| Crystal | Case | Theory | Remark | Result |
|---|---|---|---|---|
| polar o-Hf0.25Zr0.75O2 with 6.25% of the cations replaced by Ce | no applied stress, one SQS realization with cell contents Zr23Hf7Ce2O64 | r²SCAN+rVV10 | - | crystal volume per cation-sublattice site 34.19 Å3; average anion off-centering along the polar direction, relative to the fluorite sites 0.281 Å |
| vacancy on the W sublattice paired with a neighbouring H adatom in free-standing monolayer 2H-WSe2 | - | r²SCAN+rVV10 | such values missed their lab check | trap level Et − Ev (1-/2-) 1.87 eV; trap depth Ec − Et (1-/2-) -0.17 eV; vacuum-referenced (-1/-2) charge transition level -3.47 eV |
| fcc Cu(001) / Ru-terminated CsCl-type RuAl(001) junction | lower crystal first, 13:10 ratio of surface cells, max. strain 1.7%, 15° between close-packed directions of adjacent crystals | PBEsol + Landauer transport | the same calculation in r2SCAN missed its lab check on sharp joins of pure metals; an idealized interface; its magnetic state is unsure; a layer is distorted or partly rebuilt; a lower structure may exist | RA product 1.07 fΩ m²; mean reflection coefficient for electrons arriving from the bottom Cu layer 52.8 %; mean backscattering probability for electrons from the upper RuAl 58.3 %; conductance per area from the Landauer formula 0.5188 ×10¹⁵ S/m² |
| gaseous MoHBr3 | - | PW6B95-D3(BJ)//ωB97X-D3(BJ) | the singlet is spin-contaminated, so the true gap may be twice this | relative energy of the singlet (triplet taken as zero) 34.5 kJ mol⁻¹ |